DFT results

1. Ba$_{2}$MgF$_{6}$ (space group I4/mmm): hybrid DFT (HSE06) computed band gap E$_{g}$ 9.08 eV
2. Co$_{2}$Sn$_{3}$ (space group P6$_{3}$/mmc): optB86b-vdW (remark: doubtful: it includes the strain energy of another functional's geometry) formation energy -0.07 eV per atom
3. CaC$_{4}$O$_{4}$ (space group I4$_{1}$/amd): GW (G0W0@r2SCAN) computed largest energy gap near the Fermi level 7.040 eV, computed energy gap between occupied and unoccupied states 7.040 eV
4. CsPbBiCl$_{6}$ (11-20) surface (space group P312), slab thickness = 7.3 Å: DFT (PBEsol) valence band maximum below the vacuum level 6.75 eV
5. In$_{5}$N$_{2}$PAs$_{2}$ (space group Cm), neutral arsenic vacancy defect (site 1 of 2), 30-atom supercell: hybrid DFT (HSE06) electronic density of states near the Fermi level (within about 0.4 eV) 0.107 states/eV per atom
6. Sr3La3Si4 (space group C2), neutral Si vacancy (site 2 of 3), 30-atom cell, from the pure elements: hybrid DFT (HSE06) (remark: doubtful: it includes the strain energy of another functional's geometry) E$_{f}$ 1.78 eV
7. Pt$_{8}$In$_{2}$P (space group P4/mmm), neutral indium interstitial, 33-atom supercell: mBEEF electronic density of states near the Fermi level (within about 0.4 eV) 0.333 states/eV per atom
8. Ga$_{2}$Sn$_{2}$Bi (101) surface (space group I4/mmm), slab thickness = 11.2 Å: DFT (r2SCAN) electronic density of states near the Fermi level (within about 0.2 eV) 0.432 states/eV per atom
9. NiCu$_{5}$Al$_{6}$ (010) surface (space group Cmmm), slab thickness = 6.2 Å: v2-sregTM electronic density of states near the Fermi level (within about 0.2 eV) 0.293 states/eV per atom
10. Sc$_{2}$AlSi$_{2}$ (100) surface (space group P4/mbm), slab thickness = 9.8 Å: BLYP electron work function 2.80 eV
11. Ir$_{7}$Cu (space group Fm-3m), neutral iridium-on-copper antisite, Ir-rich environment, 32 atoms per supercell: MACE-MPA-0 (machine-learned potential) E$_{f}$ -0.17 eV
12. Ba$_{5}$InSi$_{2}$ (space group I4/mcm): DFT (r2SCAN) lattice parameter a 8.617 angstrom, c-axis length 17.45 angstrom
13. Mg$_{2}$ZnBN$_{3}$ (space group P6$_{3}$/mmc), aluminum at the zinc position, 1 out of 6: hybrid DFT (HSE06) (remark: doubtful: it includes the strain energy of another functional's geometry) substitutional energy -0.42 eV
14. MgBePbGeP$_{4}$ (space group I-4): SG4 transverse acoustic velocity v$_{T}$ in polycrystalline form 2.857 km s⁻¹, θ$_{D}$ from elastic constants 343.9 K
15. PdPtSi4 (space group Fdd2): DFT (PBEsol) formation energy -0.41 eV per atom
16. TaWSe4 (space group P-6m2): DFT (PBEsol) electronic density of states near the Fermi level (within about 0.4 eV) 0.379 states/eV per atom
17. In$_{8}$N$_{3}$As$_{5}$ (space group I-4m2), neutral nitrogen vacancy defect (site 1 of 2), relative to the pure elements, supercell of 32 atoms: PET-OMat-S (machine-learned potential) E$_{f}$ 0.21 eV
18. Co4NiCu (space group P3m1): DFT (r2SCAN) lowest zone-center optical phonon frequency (negative if imaginary) 64.79 cm⁻¹
19. RbNbCl$_{6}$ (space group R-3m), iodine at the chlorine position, 1 out of 24: DFT (PBEsol) average distance from the impurity site to its closest neighbour 2.655 angstrom, change in cell volume per atom 14.22 %
20. Sn3GeS4Se4 (space group Pm), sheet, 1 layer: HSEsol computed band gap E$_{g}$ 1.20 eV
21. Cs$_{2}$TaBr$_{6}$ (110) surface (space group Fm-3m), slab thickness = 15.1 Å: hybrid DFT (HSE06) computed band gap E$_{g}$ 0.00 eV
22. TiTaW$_{2}$ (space group F-43m): MACE-MPA-0 (machine-learned potential) bulk elastic modulus 228 GPa
23. Ba$_{2}$PdAg$_{3}$Ga$_{4}$ (space group P-4m2): PBEsol+DMFT computed band gap E$_{g}$ 0.00 eV
24. CoPd$_{2}$ (001) surface (space group Immm), slab thickness = 12.1 Å: DFT (PBEsol) electronic density of states near the Fermi level (within about 0.2 eV) 1.086 states/eV per atom, spin polarization near E$_{F}$ -74.69 %, maximum local spin moment 2.059 μ_B
25. Ac1 Na1 Pb2 S4 (space group I-4m2, No. 119): DFT (PBEsol) computed band gap E$_{g}$ 1.07 eV
26. La$_{6}$PtSe$_{5}$ (010) surface (space group C2/m), slab thickness = 19.1 Å: vdW-DF3-opt1 electron work function 2.87 eV
27. CdHg$_{2}$Zn$_{3}$S$_{6}$ (space group P3m1), neutral mercury vacancy defect (site 1 of 2), 48-atom supercell: rev-vdW-DF2 computed largest energy gap near the Fermi level 0.704 eV, computed energy gap between occupied and unoccupied states 0.000 eV
28. MgAg$_{2}$Cu (100) surface (space group I4/mmm), slab thickness = 10.0 Å: HSE03 electronic density of states near the Fermi level (within about 0.2 eV) 0.310 states/eV per atom
29. Rh$_{2}$ZnSn$_{4}$ (space group R-3m), copper at the zinc position, 1 out of 4: DFT (r2SCAN) substitutional energy 0.27 eV
30. TiAg$_{8}$ (space group I4/mmm): EAM (force field) elastic stiffness c44 47.31 GPa, Γ-point frequency of the computational cell's topmost phonon branch 208.4 cm⁻¹, Poisson's ratio (Voigt–Reuss–Hill average) 0.356, longitudinal sound speed in the polycrystalline material 3.714 km s⁻¹, transverse acoustic velocity v$_{T}$ in polycrystalline form 1.756 km s⁻¹, θ$_{D}$ from elastic constants 227.8 K
31. GeSiC (space group Cm), neutral C vacancy (site 1 of 2), 36-atom cell, from the pure elements: r2SCAN+SOC (remark: doubtful: it includes the strain energy of another functional's geometry) E$_{f}$ 0.15 eV
32. Hf2N2Se (space group P63/mmc): DFT (PBEsol) bulk elastic modulus 169 GPa